Simulation summary

Formula & Symmetry & System & Theory & Result \\
\hline
HfMoO4 & P21/c & - & SevenNet-0 (machine-learned potential) & compression modulus 179 GPa \\
AlVC₂ & P3m1 & uniaxial ε_[0001] = +2%, ε_⊥ = 0 & PET-OMat-S (machine-learned potential) & E_strain 3.214 meV/atom; uniaxial stress (tension positive) 4.785 GPa \\